Simulation summary

Formula	Space group	System	Method	Remark	Result
a-Ga-Zn-O (cation ratio Ga:Zn = 5:1)	-	O atom (bonded to 2 Ga and 1 Zn; 2.84 Å from the defect) at interstitial H (charge -1; as H on metal; nearest metals Ga at 1.5 Å, Ga at 2.4 Å, Ga at 2.6 Å, Ga at 3.0 Å and Ga at 3.1 Å)	LAK on r²SCAN geometries	such values missed their lab check; a learned potential made the glass; usually not the lowest form at this charge	nuclear quadrupole coupling constant C_Q of ¹⁷O 4.46 MHz
a-In-Ga-O (cation ratio In:Ga = 1:5)	-	O atom (neighbours Ga at 1.86 Å (which has 4 O), Ga at 1.87 Å (4 O), Ga at 1.89 Å (4 O)), defect-free, melt-quenched sample 5, broadened by 1 eV, energy scale aligned to the experimental peak of ZnO	r²SCAN with a full core hole	such values missed their lab check; a learned potential made the glass	rising-edge energy at 0.25 Mb in the O K-edge absorption spectrum 533.20 eV; center of gravity of the O K-edge absorption from 528 to 548 eV 539.01 eV; O K-edge XAS peak position (1st of 4 peaks) 534.6 eV; energy position of oxygen K-edge XANES peak 2 of 4 537.3 eV; O K-edge XANES peak position (peak 3 of 4) 540.1 eV; X-ray absorption peak energy E<sub>p</sub> (O K edge, 4th of 4 peaks) 546.5 eV
dissociation of adsorbed HCN into adsorbed CH and N on Al/Co-terminated CoAl(110) with 14.3 preadsorbed Al atoms per nm²	-	0.91 nm² of surface per periodic cell	harmonic transition-state theory on rev-vdW-DF2	this method missed its lab check on clean surfaces' barriers; the surface itself rearranges	log10 of the reverse rate constant in s⁻¹ at 300 °C, per site at unit coverages -8.7
the reaction CH3OH* → CH3O* + H* on Ir(111) precovered with 1.9 (Cp) per nm²	-	1.61 nm² cell	harmonic transition-state theory on r²SCAN+rVV10//rev-vdW-DF2	the same calculation in rev-vdW-DF2 missed its lab check on clean surfaces' barriers; the layer has a lower arrangement that the search missed; any barrier to entering the layer is left out	base-10 logarithm of the reaction probability per incident gas molecule at 300 °C, if not blocked by the layer -2.3
P-4m2 phase of InAlP<sub>2</sub> in which silicon substitutes for 12.5% of the aluminum atoms (1.4×10²¹ dopants per cm³)	-	ordered-alloy model without spin-orbit coupling, periodic arrangement of neutral dopant atoms, undoped bulk r2SCAN cell dimensions	HSE06 on r²SCAN geometries	this method missed its lab check	optical effective mass of the undoped host in the rigid-band approximation at the same electron concentration 0.438 m_e; unscreened Drude plasma frequency of the pure host with equivalent rigid-band electron doping 2.07 eV
α-quartz SiO2	P3221	Al on Si's site next to Al on Si's site, in its lowest form at each charge	DD-r²SCAN	not checked against measurements	transition level ε(-1/0) measured from the VBM 2.40 eV; pressure coefficient of the energy separation from the VBM up to the (0/-1) level -30 meV/GPa; pressure derivative of the (0/-1) level depth below the conduction-band minimum 159 meV/GPa
m-HfO<sub>2</sub>	-	In-N pair (In<sub>Hf</sub>–N<sub>O</sub>), charge state +3, total spin 1/2, O site with CN = 3 (avg. O–Hf 2.08 Å), point group ≈ C1	HSE	-	total hafnium spin population 0.01 electrons; total indium spin population 0.00 electrons; total nitrogen spin population 0.66 electrons; total oxygen spin population 0.33 electrons
bare ruthenium (0001) substrate	-	band of the N-C stretch of CH2 bonded to N and Ru (mixed with the N-C stretch of CH3 bonded to N; one mode per cell) at the reacting site after the step NMe2* → MeN=CH2* + H* (earlier: NMe2 is adsorbed alone), cell covering 1.0 square nanometres	r²SCAN+rVV10	the product may have lower forms	average interatomic distance in the bonds that stretch 1.441 Å; longitudinal interatomic force constant (Cartesian IFC) of the bond 20.3 eV/Å²; weight of the assigned motion in the band 40 %
a Ga dangling bond (backed by three N) with added H near the interface of HfO2 on GaN(0001)	-	0.7 Å into the GaN from interface 1, the Ga face, (0001), of GaN against HfO2	HSE	one site in one model; a lower structure may be missing; not checked against measurements	hydrogen binding energy referenced to the isolated atom (Fermi energy at the center of the GaN bandgap, positive if favorable) 2.21 eV; E<sub>b</sub> vs. free H atom (E<sub>F</sub> = E<sub>c</sub> of GaN, > 0 if bound) 3.48 eV
ZrO<sub>2</sub>(-111) (monoclinic, hydroxylated, bridging OH at 4.5 nm⁻²)	-	B atom (bonded to 3 F, and to O of the surface) of intact adsorbed BF3, at a coverage of 0.75/nm²	PBEsol ΔSCF on r²SCAN+rVV10 geometries	not checked against measurements; a bond of the surface opens	B 1s BE shift from B with 3 bonded F neighbors in BF<sub>3</sub> vapor -3.78 eV
Si–H oxidation in SiH(GeH<sub>3</sub>)(OH)–H (SiGe cluster model) by H<sub>2</sub>O<sub>2</sub>(aq)	-	stepwise oxidative pathway, 1 M etchant, 3 added explicit waters	ωB97M-V/SMD//B3LYP-D4	this method missed its lab check	ΔE‡_elec(gas) contribution to ΔG‡ (25 °C) 14.2 kJ mol⁻¹; solvation contribution to the Gibbs free energy of activation (implicit solvent, 25 °C) 52.4 kJ mol⁻¹; zero-point correction to the Gibbs free energy barrier at 25 °C 3.6 kJ mol⁻¹; thermal contribution to the activation enthalpy (excluding zero-point energy) at 25 °C -5.7 kJ mol⁻¹; −TΔS‡ at 25 °C 63.0 kJ mol⁻¹
a-In-Zn-O (cation ratio In:Zn = 5:1)	-	H atom (of a hydroxyl; nearest O at 0.970 and 2.86 Å; its O has In at 2.17 Å (which has 5 O), In at 2.30 Å (5 O), In at 2.36 Å (5 O)) at two interstitial H from a split H2 (charge 0; as one H on metal and a hydroxyl; the metals nearest to either H are In at 1.8 Å, Zn at 2.3 Å, Zn at 2.4 Å, In at 2.8 Å and In at 2.8 Å)	LAK on r²SCAN geometries	such values missed their lab check, which had only other elements; a learned potential made the glass	²H quadrupole coupling constant C_Q 0.291 MHz; asymmetry parameter η of the electric field gradient tensor 0.00